First-principles data

[LDA] CuGa5Se8 (P-42m), uniaxial strain ε = -2.4% along [110]: energy relative to the unstrained cell = 3.809 meV/atom, uniaxial stress, positive in tension = -2.298 GPa
[LDA] ordered CdS0.5Se0.5 (Pmn21), sheared by +2.4% between the [100] and [010] axes: energy relative to the unstrained cell = 0.736 meV/atom, shear stress = 0.388 GPa
[PET-OMat-S (machine-learned potential)] Hf2Ti2C3N (R-3m), (0001) biaxial strain, ε∥ = +2%, ε⊥ = 0: energy relative to the unstrained cell = 15.75 meV/atom, mean in-plane stress, positive in tension = 10.84 GPa
[PBE] ZrTiS2Se2, sheet, +2% uniaxial strain along a shortest lattice vector, other dimensions held: energy relative to the unstrained cell = 2.790 meV/atom, uniaxial stress, positive in tension = 1.272 N/m
[PET-OMAD-S (machine-learned potential)] ordered Ba0.5Sr0.5TiO3 (Pm), -0.8% equibiaxial strain in (100): energy relative to the unstrained cell = 1.047 meV/atom, mean in-plane stress, positive in tension = -1.653 GPa
[LDA] LaYO3 (P3m1), +4.5% biaxial strain in the (10-10) plane: energy relative to the unstrained cell = 18.89 meV/atom, mean in-plane stress, positive in tension = 4.561 GPa
[MEAM (force field)] C3Si2 (R3m), -3% equibiaxial strain in (11-20): energy relative to the unstrained cell = 18.38 meV/atom, mean in-plane stress, positive in tension = -14.73 GPa
[AIREBO (force field)] carbon, freestanding sheet, uniaxial strain εyy = -1%, y in-plane and ⊥ shortest lattice vector: energy relative to the unstrained cell = 2.264 meV/atom, uniaxial stress, positive in tension = -2.900 N/m
[PBEsol] CdHg5S6 (Pm), -1.5% biaxial strain in the (001) plane (remark: doubtful: it includes the strain energy of another functional's geometry): energy relative to the unstrained cell = -2.497 meV/atom
[PET-OMat-S (machine-learned potential)] hafnium silicate (F-43m), uniaxial strain ε = -3.6% along [111]: energy relative to the unstrained cell = 7.237 meV/atom, uniaxial stress, positive in tension = -2.693 GPa
[GFN1-xTB (tight binding)] Sn3Ge4C (P3m1), -1.5% equibiaxial strain in (10-10): energy relative to the unstrained cell = 2.435 meV/atom, mean in-plane stress, positive in tension = -1.232 GPa
[MACE-MPA-0 (machine-learned potential)] RuNiGeSi (Pm), -1% biaxial strain in the (001) plane: energy relative to the unstrained cell = 2.235 meV/atom, mean in-plane stress, positive in tension = -2.655 GPa
[MACE-MPA-0 (machine-learned potential)] Ni3SO6 (R3), -0.75% equibiaxial strain in (0001) (remark: not the ground state): energy relative to the unstrained cell = 1.527 meV/atom, mean in-plane stress, positive in tension = -3.482 GPa
[PET-OMAD-S+D3(BJ) (machine-learned potential)] HgZnSeTe (R3m), +2% uniaxial strain along [11-20]: energy relative to the unstrained cell = 1.540 meV/atom, uniaxial stress, positive in tension = 0.916 GPa
[PBE] beta-germanium nitride, +1.6% [0001] uniaxial strain, lateral dimensions fixed: energy relative to the unstrained cell = 3.773 meV/atom, uniaxial stress, positive in tension = 5.852 GPa
[GFN1-xTB (tight binding)] ordered GaP0.4As0.4Sb0.2 (R3m), -1.5% equibiaxial strain in (0001): energy relative to the unstrained cell = 4.499 meV/atom, mean in-plane stress, positive in tension = -2.021 GPa
[GFN1-xTB (tight binding)] SnGeSi4 (Imm2), -1.5% equibiaxial strain in (001): energy relative to the unstrained cell = 3.623 meV/atom, mean in-plane stress, positive in tension = -1.637 GPa
[PET-MAD-S 1.6 (machine-learned potential)] SbTiNbO6 (P-1), +1% equibiaxial strain in (001): energy relative to the unstrained cell = 1.492 meV/atom, mean in-plane stress, positive in tension = 1.926 GPa
[SevenNet-0 (machine-learned potential)] ordered K0.5Na0.5TaO3 (P4/mmm), -2.4% equibiaxial strain in (110): energy relative to the unstrained cell = 17.41 meV/atom, mean in-plane stress, positive in tension = -9.364 GPa
[SevenNet-l3i5+D3(BJ) (machine-learned potential)] AgCuCr2O4 (C2/m), sheared by +4.5% between the [100] and [010] axes: energy relative to the unstrained cell = 1.391 meV/atom, shear stress = 0.855 GPa
[Stillinger-Weber (force field)] zinc selenide, (111) biaxial strain, ε∥ = +2%, ε⊥ = 0: energy relative to the unstrained cell = 8.498 meV/atom, mean in-plane stress, positive in tension = 2.986 GPa
[PET-OMat-S (machine-learned potential)] layered perovskite Sr2MoO4 (I4/mmm), -1.2% uniaxial strain along [100]: energy relative to the unstrained cell = 0.101 meV/atom, uniaxial stress, positive in tension = -0.574 GPa
[PET-MAD-S 1.6 (machine-learned potential)] GeSi3O8 (C2/m), +1% biaxial strain in the (100) plane: energy relative to the unstrained cell = 2.936 meV/atom, mean in-plane stress, positive in tension = 5.635 GPa
[vdW-DF-cx] CaSrNF (R3m), +1% equibiaxial strain in (0001): energy relative to the unstrained cell = 1.723 meV/atom, mean in-plane stress, positive in tension = 1.545 GPa
[MACE-MPA-0 (machine-learned potential)] Ti3V2CN4 (R-3m), -2.4% uniaxial strain along [11-20]: energy relative to the unstrained cell = 5.050 meV/atom, uniaxial stress, positive in tension = -7.337 GPa
[PBEsol] Pb2SnS2Se (I4mm), +1.5% uniaxial strain along [100], other dimensions held: energy relative to the unstrained cell = 1.649 meV/atom, uniaxial stress, positive in tension = 1.395 GPa
[PET-OMAD-S (machine-learned potential)] fluorite-type LaH2 (Fm-3m), -0.75% uniaxial strain along [001]: energy relative to the unstrained cell = -0.213 meV/atom, uniaxial stress, positive in tension = 0.618 GPa
[PET-OMat-S (machine-learned potential)] Ba2MnFeO6 (P4/mmm), uniaxial strain ε = -1.6% along [100]: energy relative to the unstrained cell = 1.678 meV/atom, uniaxial stress, positive in tension = -2.584 GPa
[SevenNet-0 (machine-learned potential)] ZrSSe, freestanding sheet, both in-plane lattice constants changed by +0.5%: energy relative to the unstrained cell = 0.437 meV/atom, mean in-plane stress, positive in tension = 0.345 N/m
[SevenNet-0 (machine-learned potential)] MoIr (R-3m), +3% equibiaxial strain in (0001): energy relative to the unstrained cell = 34.22 meV/atom, mean in-plane stress, positive in tension = 11.63 GPa
[GFN1-xTB (tight binding)] Ti4NbN5 (R-3m), +3% [0001] uniaxial strain, lateral dimensions fixed: energy relative to the unstrained cell = 8.355 meV/atom, uniaxial stress, positive in tension = 9.193 GPa
[GFN1-xTB (tight binding)] zincblende silicon carbide, sheared by +4.5% between the [001] and [110] axes: energy relative to the unstrained cell = 12.61 meV/atom, shear stress = 7.971 GPa